{"formula": "TiNb4C4", "sg": "I4/m", "case": "Si substituting for C, 1 in 16", "xc": "DFT (PBEsol)", "substitution energy [eV]": 3.08}
{"formula": "Ba3Cu4P4", "sg": "No. 164", "xc": "DFT (r2SCAN)", "lattice constant a [Å]": 4.085, "lattice constant c [Å]": 16.68}